Calculated properties

PBEsol run on Al2 Co3 Tl1 in P4/mmm finished: computed band gap = 0.0 eV
PBEsol run on Ba2 Mg1 O6 Se1 in Fm3̄m finished: longitudinal speed of sound in a polycrystal = 6.135 km/s, transverse speed of sound in a polycrystal = 3.580 km/s, elastic Debye temperature = 509.8 K